r2SCAN+rVV10 run on monoclinic Cs6I3Br2F (space group C2/m) finished: volume = 46.6 Å³ per atom
r²SCAN run on orthorhombic SnScCuTe2Se (space group Cmcm) finished: r2SCAN gap without the coupling = 0.91 eV